Simulation summary

formula & symmetry & case & functional & remark & result & experimental value \\
\hline
La$_{2}$YMg$_{6}$(0001) & P6/mmm & outermost layer half a plane of La$_{2}$Y, subsurface 6 Mg & DFT-r2SCAN & - & surface energy γ 0.88 J m-2 & - \\
monoclinic HfO$_{2}$ & P2$_{1}$/c & Mg$_{Hf}$-Mg$_{Hf}$ associate & DFT-HSE06 & the host may rearrange around Mg_Hf–Mg_Hf(+1); a lower state of Mg_Hf–Mg_Hf(+1) may be missing; the host may rearrange around Mg_Hf(+1) & binding energy of the complex (> 0 is attractive) for Mg$_{Hf}^{0}$ + Mg$_{Hf}^{+}$ -> (Mg$_{Hf}$–Mg$_{Hf}$)$^{+}$ 0.69 eV & - \\
Sr6CaZr(BO3)6 & R-3 & La on Ca's site & r²SCAN with HSE06 band edges & further charges may be stable & number of unpaired electrons per defect of charge +1 0.00; number of unpaired electrons per defect of charge 0 1 & - \\
β-Si$_{3}$N$_{4}$ & - & Ge$_{Si}$-C$_{Si}$ associate & DFT-HSE06 & the host may rearrange around C_Si–Ge_Si(-4); some electrons of C_Si–Ge_Si(-4) may be the host's own; C_Si–Ge_Si(-4) may not be converged; C_Si(-4) can rearrange into a lower defect; some electrons of C_Si(-4) may be the host's own; C_Si(-4) may not be converged & binding energy of the complex (> 0 is attractive) for n-type limit, E$_{F}$ = E$_{c}$ -1.15 eV & - \\
Zr$_{2}$ON$_{2}$ & P1 & Co$_{Zr}$, Wyckoff site 1a, x = 0.53, y = 0.27, z = 0.33 & r²SCAN with HSE06 band edges & - & ε(2+/+) − E$_{v}$ 0.40 eV; E$_{c}$ − ε(2+/+) 2.25 eV; ε(+/0) − E$_{v}$ 0.80 eV; E$_{c}$ − ε(+/0) 1.85 eV; ε(0/-) − E$_{v}$ 0.98 eV; E$_{c}$ − ε(0/-) 1.67 eV & - \\
Ag2Ga2TeSe3 & C2 & (110) surface, ending in Ag over Se, from the bulk band edges & DFT-HSE06 & - & E$_{vac}$ − E$_{CBM}$ 4.44 eV & - \\
LaYO$_{3}$(010) & Imma & outermost layer half a plane of LaO, subsurface O, from the bulk band edges & DFT-r2SCAN & - & E$_{vac}$ − E$_{CBM}$ -0.74 eV & - \\
Sr$_{2}$Sn(Se$_{4}$)(OH)$_{6}$·6H$_{2}$O & P-1 & - & r²SCAN+rVV10 & - & formation energy from the elements -1.28 eV atom⁻¹ & - \\
Y$_{2}$Pt$_{2}$In(201) & P4/mbm & outermost layer Pt, subsurface Y & DFT-r2SCAN & - & surface energy γ 1.12 J m-2 & - \\
ScGeSe$_{3}$ & Cmc2$_{1}$ & - & r²SCAN+rVV10 & - & calculated energy band gap of an isolated layer 0.00 eV & - \\
Rb$_{2}$NaBiAt$_{6}$ & Fm-3m & - & r²SCAN+rVV10 & - & formation energy from the elements -0.93 eV atom⁻¹ & - \\
SrPdSnGe$_{2}$(100) & I4mm & outermost layer SrPdSnGe$_{2}$, subsurface SrPdSnGe$_{2}$ & DFT-r2SCAN & - & isotropic part of the surface stress tensor (positive for tension) 1.5 N/m & - \\
33R-SiC & R3m & (10-11) surface, ending in SiC over SiC and SiC, from the bulk band edges & DFT-r2SCAN & - & VBM depth below vacuum 6.00 eV & SiC (phase not stated): ionisation energy 6.46 eV (p-type; sum of electron affinity and band gap) \\
Ag2WO4 & Pnnm & O vacancy, site 8h at 0.19 0.42 0.26 & r²SCAN with HSE06 band edges & further charges may be stable & zero-phonon line for hole capture in charge state 0 1.50 eV; E$_{rel}$ (h⁺ capture at q = 0) 0.72 eV; ⟨ħω⟩ (h⁺ capture, initial q = 0) 32 meV; classical hole capture barrier (q = 0) 0.21 eV; PL peak position for radiative hole capture by the 0 charge state 0.77 eV; FWHM at 300 K of the luminescence from hole capture by a centre of charge 0 0.48 eV & - \\
Rb4Mg3H10 & Cmce & Al on Mg's site, site 4a at 0 0 0, in equilibrium with the phases into which the crystal would decompose & r²SCAN with HSE06 band edges & further charges may be stable & defect formation enthalpy with the Fermi energy at midgap -0.06 eV & - \\
CuGaTeSe & Cc & neutral V$_{Cu}$, copper chemical potential at its upper limit & r²SCAN+rVV10 & - & E$_{form}$ 0.12 eV & - \\
Ga$_{2}$TeSe$_{4}$ & I4/m & Sb$_{Se}$, at the chemical potential limit most favorable to the defect & r²SCAN+rVV10 with HSE06 band edges & - & formation energy at the VBM for charge state +1 2.02 eV; formation energy at the VBM for charge state 0 2.28 eV; formation energy at the VBM for charge state -1 2.82 eV & - \\
CeRu4P12 & Im-3 & (100) surface, ending in CeP4 over 4 P & DFT-r2SCAN & - & E$_{vac}$ − E$_{F}$ 4.52 eV & - \\
FeV$_{3}$O$_{8}$(010) & Cm & outermost layer FeV$_{3}$O$_{8}$, subsurface FeV$_{3}$O$_{8}$ & r²SCAN+U & - & isotropic part of the surface stress tensor (positive for tension) 1.4 N/m & - \\
LiScSiO$_{4}$(100) & Pnma & outermost layer Sc, subsurface 2 O & DFT-r2SCAN & - & shift of the outer Sc atoms toward the vacuum, relative to the slab midplane -0.35 angstrom & - \\
TaCrP(100) & Pnma & outermost layer P, subsurface Cr & DFT-r2SCAN & - & isotropic part of the surface stress tensor (positive for tension) 3.1 N/m & - \\
Pb$_{4}$Zr$_{3}$TiO$_{12}$(010) & Cm & outermost layer half a plane of Pb$_{2}$Zr$_{2}$O$_{2}$, subsurface O, from the bulk band edges & DFT-r2SCAN & - & VBM depth below vacuum 5.09 eV & - \\
rhombohedral GeTe & - & Rh$_{Ge}$, at the chemical potential limit most favorable to the defect & r²SCAN+rVV10 with HSE06 band edges & further charges may be stable & formation energy at the VBM for charge state 0 1.85 eV; formation energy at the VBM for charge state -1 2.18 eV; formation energy at the VBM for charge state -2 2.38 eV; formation energy at the VBM for charge state -3 2.59 eV & - \\
CsNa8B21O36 & I-4 & Si on B's site, site 8g at 0.12 0.77 0.17 & r²SCAN with HSE06 band edges & - & zero-phonon line for hole capture in charge state -1 5.33 eV; E$_{rel}$ (h⁺ capture at q = -1) 2.12 eV; ⟨ħω⟩ (h⁺ capture, initial q = -1) 106 meV; classical hole capture barrier (q = -1) 1.21 eV; PL peak position for radiative hole capture by the -1 charge state 3.21 eV; FWHM at 300 K of the luminescence from hole capture by a centre of charge -1 1.13 eV & - \\
β-Ga2O3 & C2/m & O vacancy & PBE0 & - & metastable ε(2+/+) − E$_{v}$ 3.69 eV; metastable ε(+/0) − E$_{v}$ 2.58 eV & - \\
α-Al$_{2}$O$_{3}$ & R-3c & Cu$_{i}$ & PBE0 & - & ε(3+/2+) − E$_{v}$ 1.16 eV; ε(2+/+) − E$_{v}$ 3.17 eV & - \\
Bi2TiO5 & Pnma & (101) surface, ending in half a plane of O over O, Ti, half a plane of O and Bi, from the bulk band edges & DFT-HSE06 & - & E$_{vac}$ − E$_{CBM}$ 3.33 eV & - \\
Sr3AlSb3 & Cmce & C on Sb's site, site 8f at 0 0.21 0.39 & r²SCAN+rVV10 with HSE06 band edges & - & ε(+/-) − E$_{v}$ 0.15 eV; E$_{c}$ − ε(+/-) 0.88 eV & - \\
r-BS & R-3m & V$_{S}$ & r²SCAN+rVV10 with HSE06 band edges & - & ε(+/0) − E$_{v}$ 0.37 eV; E$_{c}$ − ε(+/0) 2.59 eV; ε(0/2-) − E$_{v}$ 1.30 eV; E$_{c}$ − ε(0/2-) 1.65 eV & - \\
Zn$_{2}$GaCr$_{3}$Te$_{8}$(0001) & R-3m & outermost layer Ga, subsurface Zn & r²SCAN+rVV10 & - & E$_{vac}$ − E$_{F}$ 4.70 eV & - \\
TlErS2 & R-3m & (10-110) surface, ending in S over TlEr, from the bulk band edges & r²SCAN+rVV10 & 4f levels left out & E$_{vac}$ − E$_{CBM}$ 3.18 eV & - \\
SbPO$_{4}$ & P2$_{1}$/m & O$_{i}$ & DD-RSH-CAM & - & ε(2+/0) − E$_{v}$ 1.49 eV; E$_{c}$ − ε(2+/0) 5.38 eV & - \\